First-principles data

RPA@r²SCAN predicts that monoclinic As$_2$SeSBr$_2$ (#6) has an E$_{mix}$ (ref. AsSeBr and AsSBr, both P21/m) of 3.004 meV atom⁻¹.

HSE06+D3 gives monoclinic As$_4$SeS$_3$Br$_4$ (#8) (remark: doubtful: the cell and its end members may not have kept one structure) an E$_{mix}$ (ref. AsSeBr and AsSBr, both P21/m) of -12.42 meV atom⁻¹.